DFT results

Formula  Symmetry  System  Functional  Remark  γ_surf [J m⁻²]
AlSiCN  P3m1  (10-11) surface  PBEsol  may be polar  3.14